First-principles data

| compound | space group | system | theory | result |
|---|---|---|---|---|
| tetragonal ordered Ba₀.₈₇₅Ca₀.₁₂₅WO₄ | I-4, No. 82 | - | B3LYP | formation energy -2.90 eV/atom |
| cubic ordered LiMg₀.₅Hg₀.₅ | F-43m, No. 216 | - | DFT-r2SCAN | bulk modulus 37 GPa |
| rhombohedral Hf₃SrN₄(01-18) surface | R-3m, No. 166 | slab: large | RPBE | adsorption energy of S by RPBE -1.78 eV |
| trigonal PdBaTeO₆ | P312, No. 149 | - | DFT-r2SCAN | density 5.63 g/cm³; energy above competing phases -63 meV/atom; cohesive energy 4.34 eV/atom |